Computed values

According to r2SCAN+rVV10, HfTaTe4 [C2/m] has a mean Hf Bader volume of 14.6 Å3, a mean Ta Bader volume of 16.1 Å3 and a mean Te Bader volume of 35.6 Å3.
At the r²SCAN level, La3RhPd2InSn2 [Amm2] shows an elastic stiffness C44 of 28.5 GPa, an elastic stiffness C55 of 41.7 GPa and an elastic stiffness C66 of 41.3 GPa.
At the r2SCAN + spin-orbit coupling level, Br$_4$Fr$_5$H [#139] shows a valence-band spin splitting Δ$_v$ of 0.00 meV, a valence-band linear Rashba/Dresselhaus spin-splitting coefficient of 0.00 eV Å, a magnitude of the conduction-band spin splitting of 0.00 meV and a conduction-band spin-splitting coefficient α of 0.00 eV Å.
At the r²SCAN level, antimony-121 Mössbauer spectra of IrPdSb [#11] shows a Sb Mössbauer shift δ (w.r.t. InSb) of 1.67 mm/s, an electric quadrupole interaction parameter eQV_zz for antimony of 6.01 mm/s, a principal EFG component V$_{zz}$ at the Sb site of -13.7 ×10²¹ V/m² and an electric field gradient asymmetry η at the antimony nucleus of 0.13.
According to r²SCAN, Ga$_4$La$_2$NiZn$_3$ [#115] has an ε$_2$ at 0.5 eV excluding the intraband (Drude) term of 72, an ε$_2$ at 0.75 eV excluding the intraband (Drude) term of 40, an ε$_2$ at 1 eV excluding the intraband (Drude) term of 26, an ε$_2$ at 1.25 eV excluding the intraband (Drude) term of 26, an ε$_2$ at 1.5 eV excluding the intraband (Drude) term of 24 and an ε$_2$ at 2 eV excluding the intraband (Drude) term of 20.
According to r2SCAN+U, Sr3CoRu2O9 [P-3m1] has an atomic volume of 12.2 A^3/atom.
At the r2SCAN+U shifted to the HSE06 gap level, MnO$_8$P$_2$Yb [#2] shows a direct absorption onset at α = 1 μm⁻¹ of 3.48 eV, a calculated onset energy in excess of the band gap E$_g$ of 0.05 eV, a direct absorption onset at α = 10 μm⁻¹ of 3.48 eV, a direct absorption coefficient at 589 nm of 0.00 per μm and an ideal solar cell efficiency for a 0.5 μm thick absorber with direct absorption only of 1.2 %.
At the r²SCAN level, La$_2$Pd$_4$Sb$_3$Ti [#115] shows a Drude plasma energy ħΩ_p of 2.23 eV, a Fermi velocity v$_F$ (rms) of 3.15 ×10⁵ m/s, a ρ$_{0λ}$ product of 34.2 ×10⁻¹⁶ Ω m², a smallest intraband plasma frequency of 1.16 eV, a maximum plasma frequency of 2.61 eV and a product of bulk resistivity and mean free path (ρ$_{0λ}$) along the optimal axis of 25.4 ×10⁻¹⁶ Ω m².
According to r²SCAN, Ag$_2$Pd$_5$ [#166] has a N(E$_F$) of 0.96 per eV per atom.
According to r²SCAN, Be$_2$PtZr$_2$ [#127] has a 4d orbital population per Zr atom (occupied states) of 2.9, a centre of gravity of the occupied Zr 4d states with respect to the Fermi energy of -1.90 eV, a 5d orbital population per Pt atom (occupied states) of 8.8 and a centre of gravity of the occupied Pt 5d states with respect to the Fermi energy of -3.78 eV.
According to r²SCAN, Au$_4$BaMg$_4$ [#137] has a real part of the dielectric function at 633 nm of -15 and a dielectric loss factor ε″ at 633 nm wavelength of 14.
At the r2SCAN+rVV10 level, Ag$_2$AlSe$_4$Zn [#82] shows a Drude plasma energy ħΩ_p of 2.03 eV, a Fermi velocity v$_F$ (rms) of 2.18 ×10⁵ m/s, a ρ$_{0λ}$ product of 29.1 ×10⁻¹⁶ Ω m², a smallest intraband plasma frequency of 1.92 eV, a maximum plasma frequency of 2.08 eV and a product of bulk resistivity and mean free path (ρ$_{0λ}$) along the optimal axis of 26.4 ×10⁻¹⁶ Ω m².
At the r2SCAN+rVV10 level, Pr(HPO$_3$)(H$_2$PO$_2$)·2H$_2$O [#19] shows a m*$_h$,b of 1.3 m_0 and a m$_h$* (∥ a) of 5.6 m_0.
At the r²SCAN level, Ba$_2$BiLaO$_6$ [#14] shows a principal EFG component V$_{zz}$ at the Ba site of -7.36 ×10²¹ V/m², an electric field gradient asymmetry η at the barium nucleus of 0.16, a modulus of the barium nuclear quadrupole coupling e²Qq/h of 42.0 MHz, a highest NQR transition frequency for Ba of 21.1 MHz, a principal EFG component V$_{zz}$ at the La site of -2.53 ×10²¹ V/m² and an electric field gradient asymmetry η at the lanthanum nucleus of 0.79.
According to r2SCAN+rVV10 shifted to the HSE06 gap, C$_3$H$_{10}$Cl$_2$N$_2$ [#14] has a zero-frequency electronic refractive index of 1.64, a high-frequency dielectric constant of 2.70, a n(589 nm) of 1.66, a long-wavelength birefringence of 0.088, a Δn(589 nm) of 0.093 and a constringence of 57.
At the r2SCAN+rVV10 level, CLa$_4$N [#10] (remark: metallic, and in good metals electrons carry most of the heat) shows a ratio of bulk modulus to shear modulus of 3.09, a longitudinal wave velocity of 3.12 km/s, a transverse sound velocity of 1.49 km/s, an average sound speed v$_{avg}$ of 1.67 km/s, a characteristic Debye temperature Θ of 167 K and a glass limit of κ$_{lat}$ of 0.38 W/(m K).
According to r2SCAN+rVV10, Mn$_2$SnTe$_4$ [#62] has a DOS at E$_F$ with SOC of 0.05 per eV per atom.
According to r2SCAN+rVV10, BiBrHgO$_2$ [#11] has a 6s orbital population per Bi atom (occupied states) of 1.7, a VBM-referenced center of mass of the occupied Bi 6s partial DOS of -8.21 eV, a 6p orbital population per Bi atom (occupied states) of 1.5, a VBM-referenced center of mass of the occupied Bi 6p partial DOS of -3.20 eV, a 5d orbital population per Hg atom (occupied states) of 9.9 and a VBM-referenced center of mass of the occupied Hg 5d partial DOS of -5.31 eV.
At the r2SCAN+rVV10 level, I$_2$KTl [#166] shows a density of states effective mass for electrons of 0.49 m_0, an effective density of states in the conduction band at 300 K of 8.5e+18 per cm³, an energy difference between the first and second conduction bands of 1.32 eV, an effective hole mass of 1.3 m_0, a valence band DOS mass of 1.3 m_0 and a hole effective density of states (Nv) at 300 K of 3.8e+19 per cm³.
According to r²SCAN, Cu$_4$S$_4$Zr [#121] has an energy above hull (E$_{hull}$) of 59 meV per atom, an atomisation energy per atom of 4.38 eV atom⁻¹ and a mass density of 4.76 g/cm^3.
According to r²SCAN, Lu$_2$W$_3$O$_{12}$ (lutetium tungstate) [#15] has a mean Lu Bader volume of 11.6 Å3, a mean W Bader volume of 9.7 Å3 and a mean O Bader volume of 13.9 Å3.
According to r2SCAN+U, Mn$_3$O$_{14}$P$_4$Zn [#14] has a closest P–O contact distance of 1.50 Å, a closest Zn–O contact distance of 2.08 Å and a closest Mn–O contact distance of 2.10 Å.
At the r²SCAN level, BaCa2Ag4 [Immm] shows a N(E$_F$) of 0.43 per eV per atom.
According to r²SCAN, Au$_3$Ba$_4$Sr [#9] has a Fermi-level DOS projected onto Ba 5d orbitals (per eV per Ba atom) of 0.69, a Fermi-level DOS projected onto Sr 4d orbitals (per eV per Sr atom) of 0.54 and a Fermi-level DOS projected onto Au 5d orbitals (per eV per Au atom) of 0.020.